1. CoInSb (F4̄3m, cubic), neutral In vacancy, 24 atoms per supercell, pure elements as reference: PET-OMat-S (machine-learned potential) ΔEf 1.08 eV
2. AgCs₂Cl (Cmcm, orthorhombic), neutral Cl vacancy, 40 atoms per supercell, pure elements as reference: DFT (r2SCAN) ΔEf 4.63 eV
3. GaZnIr₂ (Fm3̄m, cubic), neutral Ir-on-Zn antisite defect, 32 atoms per supercell, pure elements as reference: hybrid DFT (HSE06) (remark: doubtful: it includes the strain energy of another functional's geometry) ΔEf 1.86 eV
4. GaCu₂AuS₄ (I4̄2m, tetragonal), neutral S-on-Au antisite defect, 32 atoms per supercell, pure elements as reference: hybrid DFT (HSE06) (remark: doubtful: it includes the strain energy of another functional's geometry) ΔEf 1.04 eV
5. CaLaCuSe2Te (Cmcm), neutral Cu-on-Te antisite, 36-atom cell, from the pure elements: SG4 (remark: doubtful: it includes the strain energy of another functional's geometry) ΔEf 3.98 eV
6. Sn₃Pt₄MgCa₂ (P4̄m2, tetragonal), neutral interstitial Sn, 30 atoms per supercell, pure elements as reference: SevenNet-0 (machine-learned potential) ΔEf 1.18 eV
7. ordered HfSnS₂.₅Te₁.₅ (Cm, monoclinic), neutral interstitial Sn, 36 atoms per supercell, pure elements as reference: DFT (LDA) (remark: doubtful: it includes the strain energy of another functional's geometry) ΔEf -0.80 eV
8. W4C3 (R-3m), neutral W interstitial, 28-atom cell, C-rich: r2SCAN+rVV10 (remark: doubtful: it includes the strain energy of another functional's geometry) ΔEf 9.72 eV
9. Hf2GeSb (P63/mmc), neutral Sb-on-Ge antisite, 32-atom cell, from the pure elements: hybrid DFT (HSE06) (remark: doubtful: it includes the strain energy of another functional's geometry) ΔEf 0.52 eV
10. Sn₃Y₄ (I4̄3d, cubic), neutral Sn-on-Y antisite defect, 28-atom cell, Y-rich growth conditions: DFT (r2SCAN) ΔEf 4.37 eV
11. NbZnF₆ (P312, trigonal), neutral Ar interstitial defect, 24 atoms per supercell, pure elements as reference: r2SCAN+SOC (remark: doubtful: it includes the strain energy of another functional's geometry) ΔEf 2.64 eV
12. In₃Co₂ (P3̄m1, trigonal), neutral interstitial In, 30-atom cell, In-rich growth conditions: DFT (r2SCAN) ΔEf 1.70 eV
13. TiGeO₄ (Cmmm, orthorhombic), neutral Ti-on-Ge antisite defect, 24 atoms per supercell, pure elements as reference: DFT-PBEsol ΔEf -3.87 eV
14. CdCu₂GeS₂Te₂ (Fmm2, orthorhombic), neutral interstitial S, 32 atoms per supercell, pure elements as reference: r2SCAN+SOC (remark: doubtful: it includes the strain energy of another functional's geometry) ΔEf 1.24 eV
15. Zn₅Ag₂Ru (Fmmm, orthorhombic), neutral Ru vacancy, 32 atoms per supercell, pure elements as reference: r2SCAN-L (remark: doubtful: it includes the strain energy of another functional's geometry) ΔEf 0.70 eV
16. W₂VGeSi₅ (I4mm, tetragonal), neutral Ge-on-Si antisite defect (site 3 of 5), 36 atoms per supercell, pure elements as reference: hybrid DFT (HSE06) (remark: doubtful: it includes the strain energy of another functional's geometry) ΔEf 0.76 eV
17. Pb5CdSe3Te3 (Pmm2), neutral Te vacancy (site 3 of 3), 24-atom cell, from the pure elements: vdW-DF-cx (remark: doubtful: it includes the strain energy of another functional's geometry) ΔEf 2.31 eV
18. Al₅Ga₂As₄Sb₃ (R3m, rhombohedral), neutral Sb vacancy (site 3 of 3), 42 atoms per supercell, pure elements as reference: DFT (r2SCAN) (remark: doubtful) ΔEf 3.11 eV
19. Au₃SrGe (C2/m, monoclinic), neutral Sr vacancy, 30 atoms per supercell, pure elements as reference: vdW-DF3-opt1 (remark: doubtful: it includes the strain energy of another functional's geometry) ΔEf 3.58 eV
20. Sn₃InTi₁₂ (Pmmm, orthorhombic), neutral Ti vacancy (site 1 of 5), 32 atoms per supercell, pure elements as reference: DFT (LDA) (remark: doubtful: it includes the strain energy of another functional's geometry) ΔEf 2.09 eV
21. ordered Hf₀.₅Ti₀.₅TaO₄ (Cm, monoclinic), neutral Ta vacancy (site 1 of 2), 36 atoms per supercell, pure elements as reference: DFT-PBEsol ΔEf 1.12 eV
22. Ni₄HfMg (F4̄3m, cubic), neutral Mg vacancy, 24 atoms per supercell, pure elements as reference: SevenNet-l3i5 (machine-learned potential) ΔEf 1.56 eV
23. ordered LiCl₀.₅Br₀.₅ (P4̄m2, tetragonal), neutral Br-on-Cl antisite defect, 32 atoms per supercell, pure elements as reference: WC (remark: doubtful: it includes the strain energy of another functional's geometry) ΔEf 0.42 eV
24. AuMgF₅ (P1̄, triclinic), neutral Au vacancy, 28 atoms per supercell, pure elements as reference: DFT-PBEsol ΔEf 6.14 eV
25. Zr₂Hf₃CN₄ (R3m, rhombohedral), neutral Zr vacancy (site 1 of 2), 30 atoms per supercell, pure elements as reference: optB88-vdW (remark: doubtful: it includes the strain energy of another functional's geometry) ΔEf 2.80 eV
26. GaRhLa (P6₃/mmc, hexagonal), neutral Rh vacancy, 24 atoms per supercell, pure elements as reference: hybrid DFT (HSE06) (remark: doubtful: it includes the strain energy of another functional's geometry) ΔEf 2.18 eV
27. Co₄IrZr (F4̄3m, cubic), neutral Ir vacancy, 24 atoms per supercell, pure elements as reference: hybrid DFT (HSE06) (remark: doubtful: it includes the strain energy of another functional's geometry) ΔEf 1.86 eV
28. NiPd₃Se₆ (R3, rhombohedral), neutral Se vacancy (site 1 of 2), 30 atoms per supercell, pure elements as reference: MACE-MPA-0 (machine-learned potential) ΔEf 0.98 eV
29. Nb₃TaCa₃N₈ (R3̄m, rhombohedral), neutral Ca vacancy, 30 atoms per supercell, pure elements as reference: hybrid DFT (HSE06) (remark: doubtful: it includes the strain energy of another functional's geometry) ΔEf 2.44 eV
30. ordered Zr₀.₅Ti₀.₅Ge₀.₅Si₁.₅ (C222₁, orthorhombic), neutral Zr vacancy, 36 atoms per supercell, pure elements as reference: vdW-DF3-opt2 (remark: doubtful: it includes the strain energy of another functional's geometry) ΔEf 3.79 eV
31. ZnCu₃Ca₄ (Pmm2, orthorhombic), neutral C interstitial defect, 32 atoms per supercell, pure elements as reference: hybrid DFT (HSE06) (remark: doubtful: it includes the strain energy of another functional's geometry) ΔEf 1.74 eV
32. ordered RuGe₀.₁₂₅Si₀.₈₇₅ (P4/mmm, tetragonal), neutral Si vacancy (site 5 of 5), 32 atoms per supercell, pure elements as reference: AM05 (remark: doubtful: it includes the strain energy of another functional's geometry) ΔEf 2.05 eV